* cubic intermetallic Cu$_{2}$In (space group Fd$\bar{3}$m, cubic): optB88-vdW formation energy per atom 0.02 eV/atom [lab value: Cu2In (η, P63/mmc): formation enthalpy = -24 kJ/mol, or -0.0829 eV/atom]
* hexagonal intermetallic Ti$_{3}$Ir$_{2}$PdAl$_{3}$ (space group P$\bar{6}$2m, hexagonal): HSE formation energy per atom -0.98 eV/atom